At the SevenNet-l3i5 (machine-learned potential) level, K substituting for Rb in RbCuO2 (space group C2/c) (1 in 8) shows a substitution energy E_sub of -0.05 eV.